Computed values

TaTiNbMo<sub>5</sub> [I4mm, tetragonal] by GGA-PBEsol -> electronic density of states near the Fermi level (within about 0.2 eV) 0.635 states/eV per atom